{"compound": "TlLaSe2", "space_group": "R-3m", "method": "r2SCANh", "calculated minimum direct energy gap [eV]": 3.02, "density ρ [g/cm3]": 6.43, "E_hull (compound itself excluded from the hull) [meV atom⁻¹]": -31}
{"compound": "CaAu6Bi2", "space_group": "P-3m1", "method": "GGA-PBEsol", "heat of formation [eV/atom]": -0.20}
{"compound": "NiTi(BO3)2", "space_group": "R-3", "system": "temperature: 300", "method": "r2SCAN+U", "remark": "without scattering by spins", "phonon thermal conductivity κ_ph in the direction where it is highest, from the Boltzmann equation with r2SCAN+U at 300 K [W m⁻¹ K⁻¹]": 14.91, "average κ_L at 300 K without isotope scattering (r2SCAN+U, phonon BTE) [W m⁻¹ K⁻¹]": 14.27, "κ_ph,a (300 K, r2SCAN+U BTE) [W m⁻¹ K⁻¹]": 14.91, "b-axis lattice thermal conductivity κ_l at T = 300 K from Boltzmann transport theory at the r²SCAN+U level [W m⁻¹ K⁻¹]": 14.91, "c-axis lattice thermal conductivity at 300 K from the Boltzmann transport equation with r2SCAN+U [W m⁻¹ K⁻¹]": 12.01}
{"compound": "HfTiS6", "space_group": "Pm", "system": "temperature: 300", "method": "Boltzmann equation in r2SCAN+rVV10", "mean κ_lat at T = 300 K obtained by solving the phonon Boltzmann equation with r2SCAN force constants [W m⁻¹ K⁻¹]": 7.96, "vdW-corrected r2SCAN phonon thermal conductivity κ_ph in the direction of poorest heat conduction at 300 K [W m⁻¹ K⁻¹]": 1.51, "κ_ph anisotropy ratio (max/min, 300 K, r2SCAN-BTE)": 9.62, "mean relative phonon linewidth at 300 K (dispersion-corrected r2SCAN) [%]": 2.4, "coherence fraction κ_C/(κ_P + κ_C) at 300 K from r2SCAN BTE calculations [%]": 2.00}
{"compound": "InAlO3", "space_group": "P63/mmc", "method": "r2SCAN with the gap of HSE06, with independent particles", "imaginary refractive index k of the film at 193 nm": 0.32, "film RI at 193 nm": 2.12}
{"compound": "YAgS2", "space_group": "P3m1", "method": "r²SCAN", "density ρ [g/cm3]": 4.63, "E_hull (compound itself excluded from the hull) [meV atom⁻¹]": 9, "E_coh per atom [eV/atom]": 4.78}
{"compound": "ZnN4H8Cl2", "space_group": "C2/m", "method": "the Bethe-Salpeter equation (on r2SCAN's bands)", "Bethe-Salpeter binding energy E_b of the first singlet exciton [eV]": 1.037, "singlet–triplet exchange splitting of the lowest exciton [meV]": 445.5, "first bright exciton's oscillator strength in its most strongly absorbed polarisation [per nm³]": 3.2, "total oscillator strength f_tot of the first bright exciton [per nm³]": 1.06, "energy of the first non-dark singlet exciton relative to the lowest singlet [meV]": 279, "first bright exciton energy above S_1 [meV]": 279}
{"compound": "AlSi4C4N", "space_group": "Pmc21", "method": "HSE", "HSE06 minimum same-k energy spacing from the lowest conduction band to the next near the conduction band minimum (up to 5 eV) [eV]": 0.24}
{"compound": "MnCoSi4", "space_group": "Cmce", "system": "gap: HSE06", "method": "r2SCAN with the gap of HSE06, with independent particles", "thickness for OD 3 at 193 nm [nm]": 33, "film RI at 193 nm": 2.79, "imaginary refractive index k of the film at 193 nm": 3.03}
{"compound": "Al6As4O15", "space_group": "P-1", "method": "HSEsol", "calculated band gap [eV]": 5.21}
{"compound": "KNaTa2O6", "space_group": "Fm-3m", "method": "r²SCAN", "compression modulus [GPa]": 211}
{"compound": "Pb7Sb2F20", "space_group": "C2/m", "method": "r2SCAN+rVV10", "volume [A^3/atom]": 16.2}
{"compound": "scandium oxide (Sc2O3)", "space_group": "C2/m", "method": "r²SCAN", "heat of formation [eV/atom]": -3.79, "measured": "Sc2O3 (Ia-3): formation enthalpy -1908 kJ/mol"}
{"compound": "PrNdW2N6", "space_group": "Pc", "system": "(111) surface", "method": "r²SCAN", "surface energy γ [J m⁻²]": 1.55}
{"compound": "Sr2AlSiBO7", "space_group": "P21", "method": "r²SCAN", "heat of formation [eV/atom]": -3.19}
{"compound": "In6IrO12", "space_group": "R-3", "method": "r²SCAN", "maximum local magnetic moment [μB]": 1.14, "μ_0M [T]": 0.00, "ferromagnetic stabilization energy relative to the lowest competing magnetic order [meV per magnetic atom]": -5}